First-principles data

compound; symmetry; system; theory; remark; result; observed
HfTeSe₄; C2/m; -; PET-OMat-S+D3(BJ) (machine-learned potential); -; volume per atom 25.8 A^3/atom; -
CaLa₂CoBi; P2/m; barium incorporated on the lanthanum sublattice, 1 out of 12; vdW-DF-C09; -; DOS near E_F (about ±0.4 eV) 0.597 states/eV per atom; -
ordered Ge₀.₆Si₀.₄; I4̄m2; neutral germanium-on-silicon antisite defect (site 1 of 2), 30-site supercell; GGA-PBEsol; -; "calculated max. energy gap near E_F 0.353 eV; calculated E_LUMO − E_HOMO 0.353 eV"; Ge0.6Si0.4 (alloy, amorphous): optical gap 1.53 eV (film, hydrogenated (about 10 at.% H), E04 gap (absorption 10^4 cm-1), photothermal deflection spectroscopy)
RhNi₃Al₄ (110) surface; P4/mmm; 6.1 Å thick film; HSEsol; doubtful: the k-mesh, or the interpolation on it, may be too coarse; work function φ 4.92 eV; -
Mg₄La₆BC; C2/m; -; SevenNet-0 (machine-learned potential); -; formation energy -0.06 eV/atom; -
Au3Ag4In2; C2/m; (100) surface, 8.8 Å film; HSEsol+SOC; -; calculated bandgap 0.00 eV; -
Ti₅Si (100) surface; Cmmm; 7.8 Å thick film; r²SCAN+rVV10; -; DOS near E_F (about ±0.2 eV) 1.193 states/eV per atom; -
Hf₂Ti₂CN₃; P4/mmm; -; SCAN; -; DOS near E_F (about ±0.4 eV) 0.355 states/eV per atom; -
LaRhAl₄Si₂; P4/mmm; neutral interstitial carbon, 32-atom simulation cell, with respect to the elemental phases; optB88-vdW; doubtful: it includes the strain energy of another functional's geometry; defect formation enthalpy ΔH_f 2.02 eV; -
Sn₃Ge₅Si₄; Cm; neutral missing germanium atom (site 3 of 5), 36-site supercell; GGA-PBEsol; -; calculated E_LUMO − E_HOMO 0.000 eV; -
Cr5Co; Cmmm; (100) surface, 7.9 Å film; MACE-MPA-0 (machine-learned potential); -; surface energy 2.66 J m⁻²; -
ZrTiZnGa; I4̄m2; scandium incorporated on the zirconium sublattice, 1 out of 8; GGA-PBEsol; -; DOS near E_F (about ±0.4 eV) 0.779 states/eV per atom; -
Cu8Pt3; C2/m; -; GGA-PBEsol; -; volume per atom 12.5 A^3/atom; -
CaF2; Fm-3m; Pd substituting for Ca, 1 in 8; r²SCAN+rVV10; -; "net spin magnetic moment per cell 2 μB; largest atomic spin magnetic moment 1.547 μB"; -
Sc2Ge2Se5; Cm; (010) surface, 8.2 Å film; HSE; -; calculated direct band gap 2.221 eV; -
MgV₂O₆; C2/m; phosphorus incorporated on the oxygen sublattice (5-fold site), 1 out of 36; HSE; doubtful: it includes the strain energy of another functional's geometry; substitution energy 4.75 eV; -
HfTi5N5; C2/m; Zr substituting for Ti (site 1 of 3), 6.67% Zr; GGA-PBEsol; -; DOS near E_F (about ±0.4 eV) 0.455 states/eV per atom; -
CaAgCuSi₂; I4̄m2; -; r²SCAN+rVV10+SOC; -; volume per atom 17.4 A^3/atom; -
Hf4InSn; P4/mcc; (101) surface, 8.6 Å film; r²SCAN; -; surface energy 1.57 J m⁻²; -
Ruddlesden-Popper Sr₂TiO₄; -; sodium incorporated on the strontium sublattice, 1 out of 10; r²SCAN; -; "unit cell dimension a 3.892 angstrom; c 12.52 angstrom; average distance from the impurity site to the 9 nearest atoms 2.734 angstrom; relative change in mean atomic volume -0.341 %"; -
Ni₂AgSn₄; R3̄m; copper incorporated on the nickel sublattice, 1 out of 8; GGA-PBEsol; -; DOS near E_F (about ±0.4 eV) 0.376 states/eV per atom; -
ordered Sr₀.₅Ca₀.₅Mg₂Pt; Pm; -; rev-vdW-DF2; -; DOS near E_F (about ±0.4 eV) 0.501 states/eV per atom; -
ZnPSeS₂; -; neutral selenium-on-sulfur antisite defect in a sheet, 30-atom simulation cell, with respect to the elemental phases; HSE; doubtful: it includes the strain energy of another functional's geometry; defect formation enthalpy ΔH_f 0.20 eV; -
BeAg₂I₄ (101) surface; I4̄2m; 16.7 Å thick film; HSE; -; calculated direct band gap 3.774 eV; -
ZnSnPBi; Cc; -; GGA-PBEsol; -; bulk modulus B 52 GPa; -
BaNi₃ (112̄0) surface; R3̄m; 8.1 Å thick film; r²SCAN+rVV10; doubtful: the cells may be in different spin or electronic states, so their differences needn't come from the stated change; surface energy 1.47 J m⁻²; -
Ga2Al5P4As3; R3m; neutral Al-on-As antisite (site 1 of 3), 42-atom cell; r²SCAN; -; "average nearest-neighbor outward relaxation at the defect site 0.072 angstrom; maximum host-atom displacement Δr_max 0.121 angstrom"; -
RbSb (001) surface; P2₁2₁2₁; 12.7 Å thick film; TM; -; EA 1.29 eV; -
6H-perovskite NaBa₃Ru₂O₉; -; -; DFT-LDA; not the ground state; largest atomic spin magnetic moment 0.872 μB; -
ordered Cd₀.₅Zn₀.₅Te; Cm; -; GGA-PBEsol; -; volume per atom 31.0 A^3/atom; -
ZrBrCl; -; neutral missing chlorine atom in a sheet, 36-site supercell; GGA-PBEsol; -; EA 3.87 eV; -
AgCu₉ (110) surface; Pmmm; 4.2 Å thick film; WC; doubtful: it includes the strain energy of another functional's geometry; surface energy 1.85 J m⁻²; -